Mg₃CaO₄ (Cmmm)
functional: DFT (r2SCAN)
volumetric mass density: 3.512 g/cm^3
mean NN distance: 2.149 Å
lattice parameter a: 6.195 Å
unit-cell parameter b: 8.747 Å
lattice parameter c: 3.089 Å
average nearest-neighbor distance at the 6-coordinate Mg site: 2.162 Å

CaCu (R-3m)
functional: vdW-DF2
density of electronic states g(E) within roughly 0.2 eV on either side of the Fermi level: 0.549 states/eV per atom

In₂Al₄P₃Bi₃ (P3m1)
functional: MACE-MPA-0 (machine-learned potential)
remark: doubtful: it relaxed to a cell whose proportions differ from the given one's by over 8%
G_VRH: 13.66 GPa
polycrystalline Young's modulus (Hill): 37.78 GPa
elastic stiffness constant C11: 73.85 GPa
elastic stiffness constant C12: 40.62 GPa
elastic stiffness constant C13: 44.26 GPa
elastic stiffness constant C33: 79.43 GPa

Hg2SeTe (R3m)
functional: Stillinger-Weber (force field)
remark: without LO-TO splitting
highest phonon wavenumber at q = 0 (without LO–TO splitting): 208 cm⁻¹

K₄Na₂PAs (P-6m2), on the lattice of K4Na2PSb
functional: WC
computed lowest direct bandgap: 0.174 eV

stannite Cu2MnSnS4 (I-42m), +1.5% biaxial strain in the (110) plane
functional: DFT (r2SCAN)
cell volume per atom: 20.7 Å3/atom

ScY₂Ga₂N₅ (R3m)
functional: MN12-SX
computed E_g: 2.39 eV

SnHgS₂ (P3m1)
functional: DFT-PBEsol
cell volume per atom: 26.4 Å3/atom

2H-chromium disulfide, +1.8% shear strain between [11-20] and [0001]
functional: r2SCAN+D3(BJ)
computed E_g: 0.55 eV

CdInGaSe2Te2 (C2), at 2 GPa
functional: MACE-MPA-0 (machine-learned potential)
cell volume per atom: 30.6 Å3/atom

In₂AlN₃ (P-3m1), -1.6% biaxial strain in the (0001) plane
functional: DFT (r2SCAN)
lattice parameter a: 3.100 Å
lattice parameter c: 7.861 Å
volumetric mass density: 7.580 g/cm^3
mean NN distance: 2.184 Å
smallest first-neighbour distance of indium: 2.267 Å
maximum distance from In to its first-shell neighbors: 2.296 Å

lanthanum tantalate (I4₁/a)
functional: hybrid DFT (HSE06)
wavenumber of the lowest-lying optical phonon at the Brillouin zone centre (negative if imaginary): 67.24 cm⁻¹

HfNi₄Al₃ (P4/mmm)
functional: DFT-PBEsol
bulk resistivity at room temperature: 21.8 μΩ cm

Cs₂HgTe₂ (I4/mmm)
functional: hybrid DFT (HSE06)
lattice parameter a: 5.569 Å
lattice parameter c: 18.81 Å
volumetric mass density: 4.109 g/cm^3
mean NN distance: 3.117 Å

BaCdPt2In (F222)
functional: SevenNet-0 (machine-learned potential)
cell volume per atom: 24.6 Å3/atom

Na2Ag2ThS4 (C2/m)
functional: DFT (r2SCAN)
heat of formation: -1.29 eV atom⁻¹